Calculated properties

## the gas-phase dissociative ionization e⁻ + Ru(CO)4(NMe3) → Ru(CO)4⁺ + NMe3 + 2 e⁻
r2SCAN-D4//ωB97X-D3(BJ) results
remark: not checked against measurements
thermodynamic threshold energy at 0 K: 8.82 eV

## the gas-phase dissociation AlCl2(NEt2)⁻ → AlCl2⁻ + NEt2
ωB97M-V//ωB97X-D3(BJ) results
remark: not checked against measurements
ΔE_diss(0 K): 2.17 eV

## TiC (Fm-3m), dissolved Ru, rich limits set by the pure elements or spontaneous vacancies, ignoring other compounds
optB86b-vdW on r2SCAN geometries results
remark: the same calculation in r2SCAN missed its lab check; this route is in doubt
activation energy for Ti-vacancy-mediated diffusion at equilibrium under Ti-rich conditions, referenced to the most stable site: 9.58 eV
equilibrium E_a for Ti-vacancy-assisted diffusion from the ground-state site, C-rich: 8.72 eV

## transition state of the gas-phase reaction HfCpCl3 + cyclo[CH2SiH2CH2SiH2] → Hf(CH2SiH2CH2SiH2Cl)CpCl2, singlet path; second reactant: a molecular model of a carbosilane ring of two Si; surface modeled: a low-k organosilicate
ωB97X-D3(BJ) results
remark: another of the model's groups binds in the highest saddle, which may lie too low
absolute value of the imaginary frequency: 192 cm-1
Hf–Si distance for the extra bond between the two reactants: 2.85 Å
Hf–Si Mayer BO (additional inter-reactant bond): 0.24
Hf–H distance for the extra bond between the two reactants: 2.21 Å
Hf–H Mayer BO (additional inter-reactant bond): 0.20
Hirshfeld charge of the first reactant fragment: -0.02 e

## first intermediate of Si–Ge bond scission in SiH(GeH3)F-GeH3 (SiGe cluster model) by aqueous OH⁻, 3 further explicit waters, etchant at 1 mol/L, associative path; at this point: adduct
ωB97M-V/SMD//B3LYP-D4 results
Si–Ge(leaving group) Wiberg bond index: 0.75
partial charge on the central Si from IAO population analysis: 1.00 e
leaving-germanium IAO charge: 0.00 e
Si–O Wiberg index for the newly created bond: 0.67

## SrNi4Sn2 (I4/mcm), r2SCAN structure
LAK + Boltzmann transport with a constant mean free path results
remark: the same calculation in r2SCAN missed its lab check
ordinary R_H at 295 K (H ∥ a, low-field limit, negative if electron-like): -0.572 ×10⁻¹⁰ m³/C
295 K low-field ordinary Hall coefficient (B along c, electrons negative, holes positive): -2.06 ×10⁻¹⁰ m³/C
directional mean of the ordinary Hall coefficient for ω_cτ ≪ 1 at 295 K (R_H < 0 for electrons): -1.07 ×10⁻¹⁰ m³/C

## the product complex of the gas-phase protolysis MoOF4 + HI → MoOF3I + HF, singlet
ωB97X-D3(BJ) results
H–F distance (bond formed in the reaction): 0.94 Å
Mayer bond order (MBO) of the H–F bond created during the reaction: 0.91

## Sr-Hf co-doped wurtzite GaN with 25% Sr and 25% Hf on the cation sites, zero pressure, one Ga24Sr12Hf12N48 SQS
r2SCAN+rVV10 results
mean atomic charge of Ga from Bader analysis: 1.61 e
mean atomic charge of Sr from Bader analysis: 1.45 e
mean atomic charge of Hf from Bader analysis: 2.27 e
mean atomic charge of N from Bader analysis: -1.73 e

## InGaZnO4 quenched into the amorphous state at 3 K ps⁻¹, In atom (bonded to 5 O and 1 H; to 6 O without the defect; 2.04 Å from the defect) at an O vacancy holding one H (charge +1; as H on metal; the missing O was bonded to 3 In; nearest metals In at 1.9 Å, In at 2.2 Å, In at 2.3 Å, Ga at 2.9 Å and Ga at 3.5 Å)
HSE06 on r2SCAN geometries results
remark: such values missed their lab check, which had only other elements; a learned potential made the glass
indium-115 quadrupolar coupling C_Q: 232 MHz

## AlN, Mo at an interstitial site (Mo_i)
DD-RSH-CAM results
remark: a lower state may be missing; less sure for a partly filled d or f shell; an unsure finite-size correction; the guest may have taken a host atom's site; this method missed its lab check
(+4/+5) transition level above the valence band: 0.37 eV
(+4/+5) transition level below the conduction band: 6.03 eV

## freestanding (111)-oriented monoclinic HfO2 (P21/c) thin film with a thickness of 5 cation layers, Cl substituted for O at 2 Cl per O, 1 O replaced per 49 Å² on each face
r2SCAN+rVV10 results
remark: not checked against measurements; the k-mesh can miss a band edge
bulk-referenced electron affinity (average of the two surfaces): 3.80 eV

## clean TiN(100) versus amorphous SiO2 with a surface OH density of 4.1 per nm², initial uptake of (benzene)(1,3-cyclohexadiene)ruthenium after the inhibitor butanethiol (100 Pa; a full layer wherever it stays), partial pressure of the precursor: 10 Pa
transition-state theory on rev-vdW-DF2//r2SCAN+rVV10 (no better than guessing on published processes) results
remark: this method missed its lab check on sticking probabilities; first steps on ideal surfaces, not a film's selectivity; one patch of a glass that a learned potential made; the limits are for a further step that takes 1 s or no time; the slab has a lower form; this approach missed its lab check on selectivity; uptake on SiO2 may be too low; uptake on TiN(100) may be too low
lower limit of lg(r_TiN(100)/r_SiO2) at 150 °C: -69.1
lower limit of lg(r_TiN(100)/r_SiO2) at 250 °C: -55.8
lower limit of lg(r_TiN(100)/r_SiO2) at 350 °C: -46.7
upper limit of lg(R_TiN(100)/R_SiO2) at T = 150 °C: -65.7
upper limit of lg(R_TiN(100)/R_SiO2) at T = 250 °C: -50.5
upper limit of lg(R_TiN(100)/R_SiO2) at T = 350 °C: -40.1

## elementary step *C6H6 → *cyclo[CCHCHCHCHCH] + *H on the Ru(0001) facet
harmonic transition-state theory on optB88-vdW//rev-vdW-DF2 results
remark: the same calculation in rev-vdW-DF2 missed its lab check on barriers
lg(k_fwd/s⁻¹) at 200 °C: 4.6
lg(k_fwd/s⁻¹) at 300 °C: 6.1
lg(k_fwd/s⁻¹) at 400 °C: 7.1
common logarithm of the rate constant of the back reaction in s⁻¹ per site, at 300 °C and unit coverages: 8.5
log10 of the reaction probability per gas-surface collision at 300 °C: 0.0

## ZnF2(110), reaction Zn* + TMEDA(g) → Zn(TMEDA)* (TMEDA = tetramethylethylenediamine) at a top Zn atom (originally bonded to 5 F), 1.65 nm² cell
ωB97M-V//r2SCAN+rVV10 results
remark: not checked against measurements
ligand-uptake reaction energy: -2.68 eV

## hydroxylated m-ZrO2(-111) with 4.5 × 10¹⁴ bridging OH/cm², reaction O-H* + Hf(NEtMe)4 → O-Hf(NEtMe)3* + HNEtMe (Hf(NEtMe)4 = tetrakis(ethylmethylamido)hafnium), 1.33 nm² supercell
rev-vdW-DF2//r2SCAN+rVV10 results
remark: r2SCAN+rVV10 missed its lab check on barriers; includes a rearrangement of the surface
activation barrier relative to the adsorbed state: 0.28 eV

## sapphire (Al2O3), O-site vacancy (VO), charge -1, spin 1/2, about C1 symmetry, nucleus: Al with 5 O at 1.83 to 2.05 Å, 3.61 Å from the atom with the most spin
DFT-HSE06 results
remark: this charge is never the stable one; the isotropic part lacks core polarization
isotropic hyperfine parameter a for ²⁷Al: 529 MHz
b(²⁷Al) = (A_∥ − A_iso)/2: 22.2 MHz